formula & symmetry & system & functional & result \\
\hline
Sr8Ca & #139 & - & r2SCAN & a-axis lattice constant 12.79 Å; lattice constant c 6.065 Å; D_calc 2.482 g/cm^3; ⟨d_NN⟩ 4.212 Å; minimum atomic pair distance r_min 4.189 Å \\
YScN2 & #47 & - & r2SCAN & a-axis lattice constant 3.318 Å; b 4.733 Å; lattice constant c 10.00 Å; D_calc 5.134 g/cm^3; ⟨d_NN⟩ 2.315 Å; Sc–neighbour distance averaged over the 6 closest atoms 2.318 Å \\
Sc3TlB & R-3m & - & r2SCAN & a-axis lattice constant 6.613 Å; lattice constant c 8.088 Å \\
ST12 Ge & - & Zn_Ge defect (site 1 of 2), 1 of 48 replaced & r2SCAN & a-axis lattice constant 5.962 Å; lattice constant c 7.092 Å; mean dopant–neighbour distance over the 4 closest atoms 2.499 Å; ΔV/V (per-atom volumes) 0.137 % \\
HBiSe2O6 & - & atomically thin sheet & HSE06 & a-axis lattice constant 4.778 Å; b 4.798 Å; thickness between the outermost atoms 4.940 Å \\
TiNb2Mo3 & Cmm2 & - & r2SCAN & a-axis lattice constant 3.194 Å; b 4.541 Å; lattice constant c 13.66 Å; D_calc 8.738 g/cm^3; ⟨d_NN⟩ 2.726 Å; minimum atomic pair distance r_min 2.694 Å \\
HfZr2 & P6/mmm & - & r2SCAN & a-axis lattice constant 5.008 Å; lattice constant c 3.127 Å; D_calc 8.823 g/cm^3; ⟨d_NN⟩ 2.970 Å; minimum atomic pair distance r_min 2.892 Å \\
TiPtCu4 & F-43m & Hf substituting for Ti, 1 in 4 & r2SCAN & a-axis lattice constant 6.747 Å; mean dopant–neighbour distance over the 16 closest atoms 2.847 Å; ΔV/V (per-atom volumes) 1.199 % \\
In2AsSb & P1 & Sn substituting for Sb (site 1 of 2), 1 in 8 & r2SCAN & a-axis lattice constant 4.450 Å; b 7.758 Å; lattice constant c 7.782 Å; mean dopant–neighbour distance over the 4 closest atoms 2.780 Å; ΔV/V (per-atom volumes) -0.241 % \\
YZn2Ga2 & #69 & - & r2SCAN & a-axis lattice constant 5.761 Å; b 5.764 Å; lattice constant c 10.78 Å; D_calc 6.665 g/cm^3; ⟨d_NN⟩ 2.583 Å; Y–neighbour distance averaged over the 16 closest atoms 3.246 Å \\
SrPd3CuB & #191 & - & r2SCAN & a-axis lattice constant 5.560 Å; lattice constant c 7.196 Å \\
InAl5N3P3 & #156 & Sb_P defect (next to 3 Al and 1 In), 1 of 12 replaced & r2SCAN & a-axis lattice constant 3.607 Å; lattice constant c 16.80 Å; mean dopant–neighbour distance over the 4 closest atoms 2.672 Å; ΔV/V (per-atom volumes) 1.022 % \\
rhombohedral BiAlO3 & R3c & Ag substituting for Al, 1 in 8 & HSE06 & a-axis lattice constant 5.433 Å; lattice constant c 13.51 Å; mean dopant–neighbour distance over the 6 closest atoms 2.110 Å; ΔV/V (per-atom volumes) 3.541 % \\
BaRh2P2 & #139 & Ir_Rh defect, 1 of 10 replaced & r2SCAN & a-axis lattice constant 3.940 Å; lattice constant c 12.78 Å; mean dopant–neighbour distance over the 4 closest atoms 2.338 Å; ΔV/V (per-atom volumes) 0.052 % \\
ordered In0.25Ga0.5Al0.25Se & #156 & Hg_Al defect (next to 1 In and 3 Se), 1 of 6 replaced & r2SCAN+D3(BJ) & a-axis lattice constant 3.837 Å; lattice constant c 32.36 Å; mean dopant–neighbour distance over the 4 closest atoms 2.711 Å; ΔV/V (per-atom volumes) -0.129 % \\
Na2In2SiS6 & #9 & B_Si defect, 1 of 4 replaced & HSE06 & a-axis lattice constant 12.01 Å; b 7.936 Å; lattice constant c 12.31 Å; mean dopant–neighbour distance over the 4 closest atoms 1.921 Å; ΔV/V (per-atom volumes) -1.482 % \\
ordered Hf0.8Zr0.2Se1.6Te0.4 & #156 & - & r2SCAN+D3(BJ) & a-axis lattice constant 3.796 Å; lattice constant c 31.65 Å \\
Pb2CdS2Se & #1 & - & r2SCAN & a-axis lattice constant 4.256 Å; b 4.400 Å; lattice constant c 9.115 Å \\
AuNi5Te8 & I-4m2 & Pt substituting for Ni (4-fold site), 1 in 10 & r2SCAN & a-axis lattice constant 7.708 Å; lattice constant c 10.90 Å; mean dopant–neighbour distance over the 4 closest atoms 2.614 Å; ΔV/V (per-atom volumes) 1.206 % \\
Ge2Si & #1 & - & r2SCAN & a-axis lattice constant 3.937 Å; b 6.503 Å; lattice constant c 10.40 Å \\
Hf3VC4 & #221 & Ta_Hf defect, 1 of 12 replaced & r2SCAN & a-axis lattice constant 4.529 Å; mean dopant–neighbour distance over the 6 closest atoms 2.224 Å; ΔV/V (per-atom volumes) -0.632 % \\
CaAu2Zn5 & #71 & - & PBEsol & a-axis lattice constant 3.795 Å; b 7.422 Å; lattice constant c 10.07 Å \\
CaCuO2 & #123 & In_Ca defect, 1 of 8 replaced & r2SCAN & a-axis lattice constant 3.856 Å; lattice constant c 3.136 Å; mean dopant–neighbour distance over the 8 closest atoms 2.373 Å; ΔV/V (per-atom volumes) -0.438 % \\
HfI4 & #2 & - & r2SCAN+D3(BJ) & a-axis lattice constant 7.071 Å; b 7.256 Å; lattice constant c 8.448 Å \\